Simulation summary

Crystal, Case, Method, Sphere-integrated magnetic moment on the AlF fragment after 16.52 fs [Bohr magnetons], Sphere-integrated magnetic moment on the AlF fragment after 35.39 fs [Bohr magnetons], Sphere-integrated magnetic moment on the AlF fragment after 58.28 fs [Bohr magnetons], Sphere-integrated magnetic moment on the AlF fragment after 84.43 fs [Bohr magnetons], Sphere-integrated magnetic moment on the AlF fragment after 120.39 fs [Bohr magnetons]
initially clean Al(110) with 1.1 F atoms added per nm², "recoil ejection of AlF from the surface, kick along the outward normal to the group AlF as a whole, which has 7 Al-Al bonds to the surface and whose Al lies 1.68 Å below the highest atom, 0.90 nm² cell at 0 K, one trajectory after a recoil of 2.492 eV", r2SCAN molecular dynamics, 0.00, 0.00, 0.00, 0.00, 0.00